First-principles data

CaMg in No. 166, (11-20) face, slab thickness = 14.8 Å
functional: AM05
remark: doubtful
DOS within ~0.2 eV of E$_F$: 1.004 states/eV per atom